At the r2SCAN+rVV10 level, non-polar orthorhombic HfO2 (space group Pbcn) doped with 6.25 cat.% Si (in-plane lattice fixed to the polar phase's (111) plane at +2% biaxial strain, most stable orientation of this phase, one Hf30Si2O64 special quasirandom structure) (remark: not checked against measurements) shows a shortest edge of the pseudocubic cell of 4.948 Å, a middle edge of the pseudocubic cell of 5.127 Å and a longest edge of the pseudocubic cell of 5.529 Å.

At the r2SCAN+rVV10//rev-vdW-DF2 level, Ti(HCl)(NH)Cl* on N/Ti-terminated TiN(100) (remark: the same calculation in rev-vdW-DF2 missed its lab check) shows a formation energy (against Ti(s), HCl(g), NH3(g) and H2(g)) of -3.18 eV.

According to DD-r2SCAN, a substitutional Rh impurity at the Hf site in monoclinic Hf1 O4 Zr1 [Pc] (ordered alloy, ground-state structure in each charge state) (remark: the supercell may bias an open shell's anisotropy; not checked against measurements) has a slope of the formation energy with tensile biaxial strain in the (001) plane (charge 0) of 11 meV/% and a slope of the formation energy with tensile strain under uniaxial stress along [100] (charge 0) of -22 meV/%.

At the B3LYP-D4/C-PCM level, the second intermediate (INT2) in Si-N bond cleavage by H2F3⁻(aq) in silicon nitride represented by the cluster Si(NH2)2F-NHSiH3 (3 further explicit waters, etchant at 1 mol/L, associative path; at this point: adduct) shows a Si-N distance (bond to the leaving group) of 1.704 Å.

At the r2SCAN-D4//ωB97X-D3(BJ) level, the gas-phase ion-pair formation e⁻ + Ru(allyl)Br(CO)2 → Ru(allyl)Br(CO)⁻ + CO⁺ + e⁻ (remark: not checked against measurements) shows a thermochemical threshold energy at 0 K of 13.56 eV.

According to HSE06 on r2SCAN+rVV10 geometries, tetragonal (P42/nmc) ZrO2 with Sc on 6.25% of the cation sites and compensating vacancies on 1.56% of the O sites (clamped to the polar phase's (111) plane at +1% biaxial strain, in its own lowest orientation, one quasi-random Zr30Sc2O63 cell) (remark: not checked against measurements) has a calculated band gap (counting any defect levels) of 5.56 eV.

At the r2SCAN+rVV10//rev-vdW-DF2 level, the surface reaction H2O(ads) + Cl(ads) → HCl(ads) + OH(ads) on Mo(110) (remark: not checked against measurements) shows a reaction energy (each species adsorbed separately) of 1.10 eV.

At the r2SCAN+rVV10 on rev-vdW-DF2 geometries level, an ordered monolayer of the aminosilane C16H21NSi (O-H* + R-SiMe2(NMe2) → O-SiMe2R* + HNMe2, R = biphenyl-4-yl) on hydroxyl-terminated α-Al2O3(0001) (bridging OH, 15.3 nm⁻²) (2.04 × 10¹⁴ molecules/cm², 2 per cell) (remark: not checked against measurements) shows a reaction energy per molecule (from the uncoated surface and the gas, negative if favourable) of -0.98 eV.

At the PBEsol ΔSCF on r2SCAN+rVV10 geometries level, a Si atom (bonded to 2 Cl, and to O of the surface) of intact adsorbed SiCl2 on α-cristobalite SiO2(101) with 4.9 Q³ silanols/nm² (adsorbate coverage of 0.61 per nm²) (remark: not checked against measurements; at best metastable, as a reacted form is lower) shows a core-level Si 2p3/2 binding-energy shift (relative to Si bonded to 2 Cl in gaseous SiCl2) of -1.43 eV.

At the r2SCAN+rVV10 with HSE06 band edges level, a substitutional Ge impurity at the Te site in 2H-MoTe2 [P63/mmc] (dopant-favourable growth limit, (Δμ_Ge, Δμ_Te) = (0, -0.19) eV with respect to the elements) (remark: not checked against measurements) shows a formation energy with Fermi level at valence band top (charge 0) of 1.47 eV and a formation energy with Fermi level in mid gap of 1.47 eV.

According to r2SCAN-D4//ωB97X-D3(BJ), free-electron attachment to vapor-phase CuCl(C2H4) releasing one chlorine atom and leaving Cu(C2H4)⁻ as a loosely bound adduct of its fragments (remark: not checked against measurements) has a thermochemical threshold energy at 0 K of 4.44 eV.

According to optB88-vdW//rev-vdW-DF2, the reaction SiH2N(CH3)2* → SiHN(CH3)2* + H* on Si-terminated NbSi2(10-12) (remark: the same calculation in rev-vdW-DF2 missed its lab check) has an activation barrier from the adsorbed reactant of 0.45 eV.

According to r2SCAN+rVV10//rev-vdW-DF2, the orthorhombic Si2 Zr1(021) surface [Cmcm] (outer planes as cut: Zr/Si/Si/Si at depths of 0.0/0.7/1.0/2.0 Å, axes: 3.7 × 14.8 × 3.7 Å) (remark: not checked against measurements) has a work function of 3.40 eV. Measurements on Si2 Zr1 (Cmcm) find a work function of 3.95 eV.

At the PBE0-D3(BJ)//ωB97X-D3(BJ) level, gaseous CF3CH=CF2 (name: 1,1,3,3,3-pentafluoropropene) (remark: not checked against measurements) shows an anion vertical detachment energy of 1.73 eV.

According to TASK on r2SCAN geometries, the I2 stacking fault on (0001) in SiC [P63mc] (repeated every 50 Å) (remark: not checked against measurements) has a calculated band gap narrowing of 0.393 eV, a valence band edge relative to the perfect crystal's of 0.050 eV and a conduction band edge relative to the perfect crystal's of -0.343 eV.

At the r2SCAN with a full core hole level, an O atom (of a hydroxyl; neighbours Ga at 1.95 Å (which has 5 O), Ga at 1.96 Å (5 O); H at 0.975 Å; 0.98 Å from the defect) at interstitial H (charge +1; as a hydroxyl; nearest metals Ga at 2.3 Å, Ga at 2.4 Å, Ga at 2.5 Å, Ga at 2.7 Å and Ga at 3.1 Å) in non-crystalline Ga2O3 (1 eV smearing, energy calibration from the experimental ZnO peak position) (remark: not checked against measurements; a learned potential made the glass) shows a peak cross-section of the O K-edge absorption (1st of 2 peaks) of 1.23 Mb and a peak cross-section of the O K-edge absorption (2nd of 2 peaks) of 1.42 Mb.

According to RPBE-D3//r2SCAN+rVV10, HfCp(NMe2)3 adsorbed on bare Cu2O(111) (non-dissociative adsorption, θ = 0.81 nm⁻²) (remark: not checked against measurements; partly dissociated, with a bond stretched by over 18%; distant slab atoms move, so it may depend on the cell's size; the surface is metastable, as it has a lower form) has an adsorption energy (negative if bound) of -3.38 eV.

At the rev-vdW-DF2//PBE0-D3(BJ) level, the gas-phase reaction Al(CH3CH(CH2)CH3)2(CH3) → Al(CH3CH(CH2)CH3)(CH3)2 + CH3CHCH2 (remark: the same calculation in ωB97M-V missed its lab check on main-group barriers) shows an activation enthalpy at 298 K (one step) of 127.9 kJ/mol.

At the r2SCAN-D4/SMD//B3LYP-D4 level, the solution-phase Si-Si bond oxidation of Si(SiH3)2(OH)-SiH3 (Si cluster model, oxidizer: H2O2, solvent: water) (1 further explicit water, etchant at 1 mol/L, an alternative to the lowest path found, one-step oxidation) (remark: this method missed its lab check) shows a Gibbs energy barrier at 25 °C (largest rise from the reactants or any minimum reached first) of 72.0 kJ/mol.

According to optB88-vdW//rev-vdW-DF2, cyclopentadiene dehydrogenation (CpH* → (Cp)* + H*) on Ru(10-15) (remark: the same calculation in rev-vdW-DF2 missed its lab check) has an activation barrier from the adsorbed reactant of 0.58 eV and an energy of the transition state relative to the gas-phase reactant of -2.17 eV.

At the RPBE//r2SCAN+rVV10 level, the etch step *Co + *Br → CoBr(g) (the Co is an adatom, and takes Br from the terrace) on Co(0001) with 1.2 Br per nm² on its terrace (0.84 nm² cell) (remark: not checked against measurements; the open-shell product is less sure) shows an overall barrier (largest rise from any state to a later one, desorption included) of 2.89 eV.

According to ωB97M-V//ωB97X-D3(BJ), the gas-phase dissociation Si(nPr)Cl⁻ → Si(nPr)⁻ + Cl (remark: not checked against measurements) has a dissociation energy at 0 K of 4.69 eV.

According to BEEF-vdW on rev-vdW-DF2 geometries, an ordered monolayer of the phosphonic acid C12H24F3O3P (R-PO(OH)2 → RPO3H* + ½ H2, R = 12,12,12-trifluorododecyl) on W(110) (clean surface) (4.72 × 10¹⁴ molecules/cm², 1 per cell) (remark: not checked against measurements) has a reaction energy per molecule (from the uncoated surface and the gas, negative if favourable) of -3.08 eV and a work function of the uncoated surface of 5.07 eV.

At the HSE06-D3(BJ)//r2SCAN+rVV10 level, the reaction [C4H7O2]* + MoCl5 → Cl* + [C4H7O2]MoCl4 at a full inhibitor layer of butanoic acid (bound by nPrCOOH + NH2* → C4H7O2* + NH3; 4.3 per nm²), less one molecule per cell, on amorphous Si3N4 with surface densities of 4.3 NH2 and 4.3 NH per nm² (lateral cell area: 1.16 nm²) (remark: not checked against measurements; its edge-sharing tetrahedra may be unusually reactive; one patch of a glass that a learned potential made; the separated products may be too high; the slab has a lower form) shows a reaction energy (from the separated reactants to the separated products) of 0.21 eV.

According to RPBE//rev-vdW-DF2, the reaction CHOH* → CH* + OH* on Pt(111) has an activation barrier from the adsorbed reactant of 1.22 eV.

At the PBEsol on r2SCAN geometries level, the germanium recoil atom in cubic Ge1 Si1 [F-43m] (4-fold coordinated by Si, 144 atoms in the cell, 0 K, knock-on direction ≈3° from [-1-1-1] and 3° from an outward bond vector, Si atom 2.4 Å ahead and 0.1 Å off that line, one run with recoil energy 11.9 eV) (remark: not checked against measurements) shows an energy stored in the relaxed damage of 5.76 eV.

At the r2SCAN+rVV10 level, Ta(NMe2)5 adsorbed on bare Rh(111) (coverage 1.01 per nm², reacted: split into TaC8H24N4 (on Rh) and C2H6N (on Rh), 1 Ta-N bond opened) (remark: this method missed its lab check; other products may be lower) shows a reactive adsorption energy from the gas (negative if exothermic) of -3.09 eV.

According to r2SCAN, an In atom (neighbours O at 2.11, 2.12, 2.14, 2.23, 2.29 and 2.32 Å; nearest metal Ga at 3.07 Å; 5.43 Å from the defect) at an O vacancy (charge +1; the missing O was bonded to 3 In; nearest metals In at 2.1 Å, In at 2.3 Å, In at 2.4 Å, Ga at 3.6 Å and Zn at 3.7 Å) in low-density amorphous InGaZnO4 (5.53 g/cm³) (remark: not checked against measurements; a learned potential made the glass; this method's Ga and In couplings were 30 to 70% too small in two measured radicals; the isotropic part lacks core polarization; this form is never the stable one in HSE06) has an isotropic ¹¹⁵In hyperfine coupling of 126 MHz, a principal ¹¹⁵In hyperfine value (smallest in size) of 124 MHz, a principal ¹¹⁵In hyperfine value (middle in size) of 124 MHz and a principal ¹¹⁵In hyperfine value (largest in size) of 129 MHz.

According to r2SCAN+rVV10, a free-standing (111) slab of monoclinic (P21/c) ZrO2 with 5 cation layers (surface oxygen replaced by fluorine (2 F per O), 4 O exchanged per side per 49 Å²) (remark: not checked against measurements; the k-mesh can miss a band edge) has an ionisation energy (mean of both faces) of 9.83 eV, an electron affinity (mean of both faces) of 5.54 eV and a calculated band gap (counting any surface states) of 4.29 eV.

At the DD-RSH-CAM level, an interstitial Co atom in cubic Al1 As4 In3 [P-43m] (alloy with ordered site occupancies) (remark: a lower state may be missing; a further charge may be stable; this method missed its lab check) shows a highest stable charge of 2 e and a lowest stable charge of 0.00 e.

At the ωB97M-V//ωB97X-D3(BJ) level, gaseous Si(OMe)3(OiPr) (name: isopropoxytrimethoxysilane) (remark: not checked against measurements) shows a vertical ionization energy of 10.19 eV and an adiabatic ionization energy of 9.30 eV.

According to r2SCAN-D4//ωB97X-D3(BJ), the gas-phase ligand exchange BCl3 + AlH3 → BHCl2 + AlH2Cl (remark: not checked against measurements) has a transition-state enthalpy at 298 K (relative to the separated reactants, singlet path, step 2 of 2) of -105.3 kJ/mol.